Computed values

According to DFT (r2SCAN), tetragonal HfTiPd (space group I4mm) has a mean Bader atomic volume of hafnium of 18.5 Å3, a mean Bader atomic volume of titanium of 12.4 Å3 and a mean Bader atomic volume of palladium of 21.9 Å3.
According to DFT (r2SCAN), monoclinic Ni2PdCu5 (space group C2/m) has an E_f of 0.02 eV/atom.
According to DFT (r2SCAN), rhombohedral Zn3ScAlO6 (space group R3m) has a 3d-projected electron count per Zn site in the occupied bands of 9.9, a zinc 3d band centre (filled states only, valence band top at zero) of -4.37 eV, a 3d-projected electron count per Sc site in the occupied bands of 1.2, a scandium 3d band centre (filled states only, valence band top at zero) of -3.07 eV, a 3p-projected electron count per Al site in the occupied bands of 0.7 and an aluminum 3p band centre (filled states only, valence band top at zero) of -4.77 eV.
According to DFT (r2SCAN), tetragonal ordered Ge0.5Si0.5S2 (space group I-4) has a bulk modulus B of 27 GPa.